DFT results

HSE06 predicts that Cd on Ga's site next to F on N's site in wurtzite GaN in P63mc (charge 0, spin 1/2, about C1 symmetry, nucleus: Ga with 3 N at 1.94 to 1.96 Å, with the most spin) (remark: this charge is never the stable one; the isotropic part lacks core polarization) has a ⁶⁹Ga principal hyperfine coupling constant (smallest in magnitude) of 1544 MHz, a middle principal value of A(⁶⁹Ga) by magnitude of 1546 MHz and a largest-magnitude principal value of the ⁶⁹Ga hyperfine tensor of 1770 MHz.
HSE06 gives the O vacancy next to a Ca-on-Ga substitution in beta-gallium(III) oxide in #12 (charge +2, spin 1/2, on the Ga site with 4 O at a mean 1.84 Å and the O site with 3 Ga at a mean 1.91 Å, about C1 symmetry, nucleus: Ga with 6 O at 1.92 to 2.08 Å, 2.06 Å from the atom with the most spin) (remark: the isotropic part lacks core polarization) a ⁶⁹Ga principal hyperfine coupling constant (smallest in magnitude) of -47.5 MHz, a middle principal value of A(⁶⁹Ga) by magnitude of -47.9 MHz and a largest-magnitude principal value of the ⁶⁹Ga hyperfine tensor of -48.5 MHz.
HSE06 gives the Ga vacancy next to a S-on-P substitution in cubic gallium(III) phosphide (charge -1, spin 1/2, about Cs symmetry, nucleus: Ga with 4 P at 2.34 to 2.38 Å, 2.34 Å from the atom with the most spin, mean of 2 alike) (remark: the isotropic part lacks core polarization) a ⁶⁹Ga principal hyperfine coupling constant (smallest in magnitude) of -35.8 MHz, a middle principal value of A(⁶⁹Ga) by magnitude of -38.3 MHz and a largest-magnitude principal value of the ⁶⁹Ga hyperfine tensor of -40.2 MHz.
HSE06 predicts that a Te-on-As substitution next to antisite Ga on the As sublattice in ZB gallium(III) arsenide (charge 0, spin 1/2, about Cs symmetry, nucleus: Ga with 4 Ga at 2.38 to 2.56 Å, part of the defect and with the most spin) (remark: the isotropic part lacks core polarization) has a ⁶⁹Ga principal hyperfine coupling constant (smallest in magnitude) of 102 MHz, a middle principal value of A(⁶⁹Ga) by magnitude of -125 MHz and a largest-magnitude principal value of the ⁶⁹Ga hyperfine tensor of -128 MHz.